DFT results

1. wurtz-stannite Cu<sub>2</sub>HgSiS<sub>4</sub>, tellurium-on-sulfur substitution (TeS) (site 3 of 3), substituted fraction x = 1/16: PBEsol substitutional energy 1.07 eV
2. Lu<sub>3</sub>BiO<sub>3</sub> [C2/m, #12]: HSE06 computed largest gap near E<sub>F</sub> 0.529 eV, computed occupied-unoccupied gap 0.529 eV
3. (110) Pb<sub>3</sub>Sn<sub>3</sub>SeTe<sub>5</sub> surface [P2/m, #10], 11.6 Å thick: HSE06 ionisation energy 4.56 eV
4. SbSeCl, iodine-on-selenium substitution (ISe) in a sheet, substituted fraction x = 1/10: HSE06 (remark: doubtful: it includes the strain energy of another functional's geometry) substitutional energy 0.86 eV
5. MgTiPd14 [P4/mmm]: r2SCAN lattice parameter a 5.535 Å, length of lattice vector c 7.830 Å
6. Co<sub>2</sub>N (dicobalt nitride) [Pnnm, #58], (100) surface, 4.2 Å thick: PBEsol average nearest-neighbor distance 1.816 Å, z<sub>max</sub> − z<sub>min</sub> of the slab's atomic positions 2.895 Å, minimum interatomic distance 1.785 Å
7. (11-20) RbScGeBr<sub>6</sub> surface [P312, #149], 10.5 Å thick: HSE06 conduction band minimum below the vacuum level 3.02 eV
8. Sr<sub>6</sub>TaO<sub>8</sub> [Fm-3m, #225], calcium-on-strontium substitution (CaSr), substituted fraction x = 1/12: r2SCAN substitutional energy -0.14 eV
9. (100) Ca<sub>2</sub>LaIr surface [Pnma, #62], 7.5 Å thick: HSE06 DOS near E<sub>F</sub> (about ±0.2 eV) 0.688 states/eV per atom
10. (010) SnGe<sub>3</sub> surface [Imm2, #44], 6.8 Å film with H-terminated surfaces: PBEsol DOS near E<sub>F</sub> (about ±0.2 eV) 0.030 states/eV per atom
11. MoFeRhNi [I-4m2], (100) surface, 5.5 Å film: PET-OMat-S (machine-learned potential) surface energy 2.68 J m-2
12. Pd2Ni [P-1]: HSE06 net magnetization 0.58 Bohr magnetons per atom